Simulation summary

formula  symmetry  case  theory  strain-induced change in total energy [meV atom⁻¹]  mean in-plane stress (negative in compression) [GPa]
ordered In0.6Al0.4P0.2Sb0.8  R3m  +1% biaxial strain in the (0001) plane  r2SCAN+SOC  2.073  1.059